r2SCAN gives Y3SnH4 in P4/mmm an elastic shear modulus of 33.9 GPa and a Young modulus of 88.9 GPa.
r2SCAN predicts that Li6O2(O2) in C2/m has a formation enthalpy of -1.74 eV/atom.
r2SCAN+rVV10 gives Sc3CHS2 in R3m a bulk modulus B0 of 127 GPa.
r2SCAN+U+rVV10 gives FeSbO3 in R-3 a largest atom-resolved magnetic moment of 4.01 μB, a saturation magnetic polarisation Js of 0.00 T and a FM stabilisation energy against the most favourable competing order of -10.9 meV per magnetic atom.